{"formula": "W2TiCr3", "sg": "Amm2", "xc": "MACE-MPA-0 (machine-learned potential)", "volume [Å^3/atom]": 13.9}
{"formula": "Rb2CaMgSb2", "sg": "P-4m2", "xc": "revTPSS", "volume [Å^3/atom]": 37.6}